compound	symmetry	method	softest optical mode frequency at q = 0 (negative if unstable) [cm⁻¹]
Ta2GaB	R3m	HSE06	107.8
Sc2ZrNbGe2	P-4m2	PBEsol	116.8